DFT results

formula; space group; functional; remark; energy of mixing from Zr3Pt4As4 and Zr3Pd4As4 in the I-42m structure [meV/atom]
Zr3PdPt3As4; Cm; HISS; doubtful: it includes the strain energy of another functional's geometry; -1.570